Simulation summary

## Ba2CuLiO4 (P4/mmm)
vdW-DF2 results
cell volume per atom: 16.8 A^3/atom

## ordered FrNa0.5Li0.5Se (P-4m2), uniaxially strained by -1.5% along [100]
TASK results
calculated E_gap: 4.22 eV

## Mo2Nb4Ta3 (P-3m1)
MACE-MPA-0 (machine-learned potential) results
incompressibility: 205 GPa

## Hf2S2Se4W (P3m1), uniaxially strained by -1.2% along [1-100]
r2SCAN+rVV10 results
energy difference ΔE with respect to the unstrained lattice: 1.435 meV/atom
uniaxial stress (tension positive): -1.597 GPa